Task: estimate the GGA-PBEsol result for cubic Ba<sub>4</sub>As<sub>3</sub> (I-43d, cubic).
Answer: magnetic moment per atom 0.00 μB/atom

Task: estimate the r²SCAN result for triclinic K<sub>2</sub>VMo<sub>7</sub>S<sub>16</sub> (P1, triclinic).
Answer: magnetic moment per atom 0.00 μB/atom

Task: estimate the r2SCANh result for AgBi12In19O48 (P-1).
Answer: magnetic moment per atom 0.00 μB/atom

Q: What does r²SCAN give for orthorhombic LaY<sub>2</sub>Ni<sub>2</sub>CuSi<sub>5</sub>Se (Pmmn, orthorhombic)?
A: The magnetic moment per atom is 0.00 μB/atom.

Q: What does HSE give for orthorhombic gallium molybdate (Ga<sub>2</sub>Mo<sub>3</sub>O<sub>12</sub>) (Pbcn, orthorhombic)?
A: The magnetic moment per atom is 0.00 μB/atom.

Task: estimate the r2SCAN+rVV10 result for MoSi6PSe8S8 (P1).
Answer: magnetic moment per atom 0.12 μB/atom

Task: estimate the r2SCAN+rVV10 result for hexagonal WSi<sub>2</sub>P<sub>4</sub> (P6<sub>3</sub>/mmc, hexagonal).
Answer: magnetic moment per atom 0.00 μB/atom

Q: What does r²SCAN give for monoclinic IrSiSe (P2<sub>1</sub>/c, monoclinic)?
A: The magnetic moment per atom is 0.00 μB/atom.

Task: estimate the r²SCAN result for tetragonal KCo<sub>4</sub>P<sub>3</sub> (P4/mmm, tetragonal).
Answer: magnetic moment per atom 0.00 μB/atom

Q: What does r²SCAN give for Sc2WMo4 (I4/mmm)?
A: The magnetic moment per atom is 0.00 μB/atom.

Task: estimate the r²SCAN result for tetragonal CuGa<sub>4</sub>As<sub>3</sub>S<sub>2</sub> (I-4m2, tetragonal).
Answer: magnetic moment per atom 0.00 μB/atom

Task: estimate the r2SCAN+rVV10 result for tetragonal sodium hydroxide (NaOH) (P4/nmm, tetragonal).
Answer: magnetic moment per atom 0.00 μB/atom

Task: estimate the r2SCAN+rVV10 result for Nd3As3Se2 (C2/m) (remark: 4f moments left out).
Answer: magnetic moment per atom 0.00 μB/atom

Task: estimate the rev-vdW-DF2 result for PtAs2 (Pa-3).
Answer: magnetic moment per atom 0.00 μB/atom

Q: What does r²SCAN give for orthorhombic Ni<sub>3</sub>Pt<sub>6</sub>AuB (Cmcm, orthorhombic)?
A: The magnetic moment per atom is 0.00 μB/atom.

Task: estimate the r2SCAN+rVV10 result for Bi4KSb8Sn2Ti12 (P6/mmm, no. 191).
Answer: magnetic moment per atom 0.00 μB/atom

Task: estimate the HSE06+D3 result for orthorhombic CuZnSeCl (Pmmn, orthorhombic).
Answer: magnetic moment per atom 0.00 μB/atom

Q: What does r2SCAN+rVV10 give for orthorhombic BiAlO<sub>4</sub> (Cmmm, orthorhombic)?
A: The magnetic moment per atom is 0.00 μB/atom.

Q: What does r2SCAN+U+rVV10 give for tetragonal Pb<sub>2</sub>NiF<sub>6</sub> (I4/mmm, tetragonal)?
A: The magnetic moment per atom is 0.00 μB/atom.

Task: estimate the r2SCAN+U result for tetragonal PbCo<sub>7</sub>F<sub>16</sub> (I422, tetragonal).
Answer: magnetic moment per atom 0.12 μB/atom

Task: estimate the r²SCAN result for triclinic Ag<sub>15</sub>Ta<sub>14</sub>O<sub>42</sub> (P-1, triclinic).
Answer: magnetic moment per atom 0.00 μB/atom

Task: estimate the r²SCAN result for trigonal Hf<sub>6</sub>Ta<sub>19</sub>C<sub>21</sub>N<sub>6</sub> (P-31m, trigonal).
Answer: magnetic moment per atom 0.00 μB/atom

Task: estimate the r²SCAN result for orthorhombic Ti<sub>3</sub>Al<sub>7</sub>Si<sub>2</sub> (Immm, orthorhombic).
Answer: magnetic moment per atom 0.00 μB/atom

Task: estimate the r2SCANh result for monoclinic SnGe<sub>2</sub>O<sub>6</sub> (C2/c, monoclinic).
Answer: magnetic moment per atom 0.00 μB/atom